Simulation summary

LDA predicts that a neutral Sc vacancy (site 2 of 3) in Sc3In3AlN7 in Cm (28-atom cell, from the pure elements) (remark: doubtful: it includes the strain energy of another functional's geometry) has an energy of formation of 9.4 eV.

LDA gives the full-Heusler MnFe2Si(110) surface (film 7.8 angstroms in thickness) (remark: doubtful) a DOS near E_F (about ±0.2 eV) of 1.068 states/eV per atom, a spin polarisation in the vicinity of the Fermi level of 40.29 % and a maximum spin magnetic moment on a single atom of 2.458 Bohr magnetons.

LDA predicts that a sheet of 4H-tin disulfide in P6_3mc (3-layer slab) has a cleaving energy of 0.2 J m-2.

LDA gives LaRu3SiGe in P63/mmc an E_form of -0.5 eV atom⁻¹.

r2SCAN+rVV10 predicts that the NbRh(110) surface in P4/mmm (film 10.0 angstroms in thickness) has a DOS near E_F (about ±0.2 eV) of 0.935 states/eV per atom.

MACE-MPA-0 (machine-learned potential) gives the (11-20) surface of Na2TaNbO6 in R-3 (11.1 Å film) a surface energy of 0.9 J m-2.

PET-OMat-S (machine-learned potential) gives In3TeSeS in P3m1 an E_form of -0.4 eV atom⁻¹.

GGA-PBEsol gives TiSnP2N6 in Imm2 a volume per atom of 13 Å^3/atom.